Computed values

formula & space group & system & functional & remark & thermoelectric power at room temperature and a carrier density of 1e+18 cm⁻³ [μV K⁻¹] & thermoelectric power at room temperature and a carrier density of 1e+19 cm⁻³ [μV K⁻¹] & thermoelectric power at room temperature and a carrier density of 1e+20 cm⁻³ [μV K⁻¹] & thermoelectric power at room temperature and a carrier density of 1e+21 cm⁻³ [μV K⁻¹] \\
\hline
SiAsS & P-1 & conduction electrons & HSE06 + SOC & - & -517 & -321 & -140 & -36 \\
In2SbP & I-42d & hole carriers & r2SCAN + SOC & The undoped crystal's own electrons and holes change the coefficient by 10 μV/K or more up to 10¹⁸ per cm³ at 600 K and up to 10¹⁹ at 900 K, and the second set's often at heavier doping and lower temperature too. Those values, of which some even have their sign reversed, hang on the gap, and on giving electrons and holes the same relaxation time. r2SCAN usually makes a gap too narrow. HSE06 gives these bands a gap of 0.69 eV & 390 & 220 & 98 & 37 \\
BaGeB2Se6 & P1 & conduction electrons & HSE06 + SOC & - & -640 & -443 & -257 & -95 \\
BaZr2F10 & C2/c & conduction electrons & r2SCAN + SOC & - & -681 & -483 & -285 & -93 \\
AgMg2AlSe4 & I-42m & holes & HSE06 + SOC & - & 721 & 523 & 328 & 144 \\
enargite-type Cu3SbS4 & - & conduction electrons & r2SCAN + SOC & The undoped crystal's own electrons and holes change the coefficient by 10 μV/K or more up to 10¹⁹ per cm³ at 300 K, up to 10²⁰ at 600 K and up to 10²¹ at 900 K, and the second set's often at heavier doping and lower temperature too. Those values hang on the gap, and on giving electrons and holes the same relaxation time. r2SCAN usually makes a gap too narrow. HSE06 gives these bands a gap of 0.49 eV & -96 & -134 & -140 & -58 \\
bowieite (Rh2S3) & - & conduction electrons & r2SCAN + SOC & The undoped crystal's own electrons and holes change the coefficient by 10 μV/K or more up to 10¹⁹ per cm³ at 600 K and up to 10²⁰ at 900 K, and the second set's often at heavier doping and lower temperature too. Those values, of which some even have their sign reversed, hang on the gap, and on giving electrons and holes the same relaxation time. r2SCAN usually makes a gap too narrow. HSE06 gives these bands a gap of 1.15 eV & -575 & -378 & -195 & -111 \\
HfZrSeS5 & Pm & conduction electrons & HSE06 + SOC & - & -527 & -331 & -154 & -49 \\
HgIn2S4 thiospinel & - & hole carriers & r2SCAN + SOC & The undoped crystal's own electrons and holes change the coefficient by 10 μV/K or more up to 10¹⁹ per cm³ at 900 K, and the second set's often at heavier doping and lower temperature too. Those values hang on the gap, and on giving electrons and holes the same relaxation time. r2SCAN usually makes a gap too narrow. HSE06 gives these bands a gap of 1.42 eV & 715 & 516 & 319 & 128 \\
TeSeO4 & Cc & conduction electrons & r2SCAN + SOC & - & -598 & -400 & -206 & -48 \\
Bi4Se3S3 & Pmc2_1 & hole carriers & r2SCAN + SOC & The undoped crystal's own electrons and holes change the coefficient by 10 μV/K or more up to 10¹⁹ per cm³ at 900 K, and the second set's often at heavier doping and lower temperature too. Those values hang on the gap, and on giving electrons and holes the same relaxation time. r2SCAN usually makes a gap too narrow. HSE06 gives these bands a gap of 1.11 eV & 516 & 321 & 146 & 45 \\
Ba3MgPtO6 & R-3c & hole carriers & r2SCAN + SOC & The holes are so heavy that they may hop rather than move in bands, which the calculation assumes & 736 & 538 & 339 & 135 \\